tetragonal MnGeO4 [I41md], start: HSE06
functional: DFT (HSE06)
bandgap of the HSE06 calculation used as input to G0W0: 2.49 eV

rock-salt CoO [Fm-3m]
functional: DFT (HSE06)
bandgap of the HSE06 calculation used as input to G0W0: 3.49 eV

triclinic Fe2MnLiO4 [P-1], start: HSE06
functional: DFT (HSE06)
bandgap of the HSE06 calculation used as input to G0W0: 1.03 eV

LiNbO3-type NiPbO3, start: HSE06
functional: DFT (HSE06)
bandgap of the HSE06 calculation used as input to G0W0: 1.08 eV

rhombohedral CoNiO3 [R-3]
functional: DFT (HSE06)
bandgap of the HSE06 calculation used as input to G0W0: 1.86 eV

NiTeO4 [Pnc2], start: HSE06
functional: DFT (HSE06)
bandgap of the HSE06 calculation used as input to G0W0: 2.50 eV

tetragonal VSbO4 [I41md], start: HSE06
functional: DFT (HSE06)
bandgap of the HSE06 calculation used as input to G0W0: 1.79 eV

CdMnO2 [R-3m], start: HSE06
functional: DFT (HSE06)
bandgap of the HSE06 calculation used as input to G0W0: 0.94 eV

monoclinic Co2LiO4 [P2/m]
functional: DFT (HSE06)
bandgap of the HSE06 calculation used as input to G0W0: 2.45 eV

rutile NiF2 [P42/mnm], start: HSE06
functional: DFT (HSE06)
bandgap of the HSE06 calculation used as input to G0W0: 5.92 eV

rhombohedral CrKS2 [R-3m], start: HSE06
functional: DFT (HSE06)
bandgap of the HSE06 calculation used as input to G0W0: 2.48 eV

rhombohedral MnAgF3 [R-3c], start: HSE06
functional: DFT (HSE06)
bandgap of the HSE06 calculation used as input to G0W0: 2.76 eV

cubic perovskite AgNiF3 [Pm-3m], start: HSE06
functional: DFT (HSE06)
bandgap of the HSE06 calculation used as input to G0W0: 3.61 eV

hausmannite (Mn3O4)
functional: DFT (HSE06)
bandgap of the HSE06 calculation used as input to G0W0: 2.76 eV

triclinic TaFe3O6 [P1], start: HSE06
functional: DFT (HSE06)
bandgap of the HSE06 calculation used as input to G0W0: 1.70 eV